Formula & Space group & System & Method & V/N [Å³/atom] \\
\hline
MgZr2Rh & No. 99 & at 6 GPa & r2SCAN & 18.6 \\
CsSrH2F & P4/mmm & +2% biaxial strain in the (001) plane & OFR2 & 22.5 \\
HfZr4MoN6 & P3m1 & - & PET-MAD-S 1.6 (machine-learned potential) & 11.6 \\
AgHg2AlTe4 & No. 121 & at 6 GPa & r²SCAN+rVV10 & 29.3 \\
ordered Sn0.375Ge0.25Si0.375 & No. 156 & at 0.5 GPa & LDA & 25.2 \\
LaCu2Al3 & No. 191 & - & MACE-MPA-0 (machine-learned potential) & 17.9 \\
Y4Au3Li & No. 123 & biaxially strained by +1.2% in the (001) plane & PBEsol & 23.2 \\
Au4Si & I-42m & - & LDA & 17.2 \\
ordered Sn0.5Ge0.25Si0.25 & No. 42 & biaxially strained by -1.5% in the (100) plane & PBEsol & 28.8 \\
Sc6CoNi3Zn2 & No. 107 & biaxially strained by +0.8% in the (001) plane & HSE06 & 16.7 \\
Hf3C2N & No. 139 & - & PBEsol & 11.9 \\
Cs2KIrBr6 & No. 225 & - & r2SCAN & 35.3 \\